DFT results

1. Ti7V(CO3)16 (P-1), (-111) surface: r2SCAN meta-GGA (remark: perhaps lowered by a distortion) surface energy 0.59 J/m2
2. Nb4GaB (221) surface (P4/mcc, #124): r2SCAN meta-GGA surface energy 2.78 J/m2
3. cobalt arsenide (10-12) surface (P6_3/mmc, #194): r2SCAN+rVV10 surface energy 1.49 J/m2
4. BaPdP2O7 (001) surface (P-1, #2): r2SCAN meta-GGA surface energy 0.06 J/m2
5. Sr3CaSi2O8 (11-2) surface (C2/c, #15): r2SCAN meta-GGA surface energy 1.14 J/m2
6. Zr2N (111) surface (P4_2/mnm, #136): r2SCAN meta-GGA surface energy 2.04 J/m2
7. Mn3Co4Ge (I4/mmm), (105) surface: RPBE surface energy 2.11 J/m2
8. K2CuSb (110) surface (Cmcm, #63): r2SCAN+rVV10 surface energy 0.40 J/m2
9. ThNbGe2 (010) surface (Pnma, #62): r2SCAN+rVV10 surface energy 1.48 J/m2
10. Y2Nb2C3 (31-1) surface (C2/m, #12): r2SCAN meta-GGA surface energy 1.52 J/m2
11. Hf2InC MAX phase (P63/mmc), (0001) surface: DFT (PBEsol) surface energy 1.83 J/m2
12. monoclinic Cu6Sn5 (010) surface: r2SCAN meta-GGA surface energy 0.85 J/m2
13. Ti2Ta3Mo4 (109) surface (I4/mmm, #139): r2SCAN meta-GGA surface energy 2.50 J/m2
14. CoNi3Ge4 (11-1) surface (Pm, #6), NM calculation: DFT (PBEsol) surface energy 1.73 J/m2
15. Ba2Ge5Si3O18 (10-10) surface (P-6, #174): r2SCAN meta-GGA (remark: may be polar) surface energy 1.39 J/m2
16. luzonite Ga3AlAs4 (210) surface: r2SCAN meta-GGA (remark: may be polar) surface energy 1.05 J/m2
17. NiMnV4O12 (021) surface (P-1, #2): r2SCAN+U surface energy 0.82 J/m2
18. Cu2ZnSiTe2S2 (001) surface (C2, #5): r2SCAN meta-GGA surface energy 0.49 J/m2
19. Fe2WO6 (211) surface (P4_2/mnm, #136): r2SCAN+U+rVV10 surface energy 1.20 J/m2
20. Zr3TlO (021) surface (Cmcm, #63): r2SCAN meta-GGA surface energy 1.47 J/m2
21. Mg2ZrIr3 (100) surface (Cmmm, #65): DFT (PBEsol) surface energy 2.11 J/m2
22. hexagonal Cs2NaFeF6 (R-3m), (02-27) surface: r2SCAN+U surface energy 0.38 J/m2
23. ZrAu (100) surface (P4/mmm, #123): r2SCAN+rVV10 surface energy 1.99 J/m2
24. Zn2TeS (120) surface (Pna2_1, #33): r2SCAN+rVV10 surface energy 0.48 J/m2